Calculated properties

compound	symmetry	case	method	remark	result
cubic Ru2FeSn(110) slab	Fm-3m	4.3-Å-thick slab	WC	doubtful: it includes the strain energy of another functional's geometry	surface energy 1.87 J/m2
RuFe2Pd	P4/mmm	-	MACE-MPA-0 (machine-learned potential)	not the ground state	C44 108.2 GPa
TaNbC2	P4/mmm	(110) surface, 8.9 Å film	DFT-LDA	-	work function φ 3.68 eV
Ni2AuSn	Fm-3m	(110) surface, 6.5 Å film	GGA-PBEsol	-	work function φ 4.90 eV
monoclinic Au2Ni3Sn2	C2/m	-	GGA-PBE	-	density of states N(E) averaged over approximately EF ± 0.2 eV 0.675 states/eV per atom
rhombohedral Li4MgHg2Ge(11-20) slab	R3m	4.6-Å-thick slab	vdW-DF	-	density of states N(E) averaged over approximately EF ± 0.2 eV 0.345 states/eV per atom
orthorhombic ordered Mg0.5Zn0.5O	Pmc21	-	GGA-PBEsol	-	atomic volume 11.9 Å³/atom
β-gallium(II) sulfide	P63/mmc	2D slab, 4-layer	r²SCAN+D3(BJ)	-	EA 3.83 eV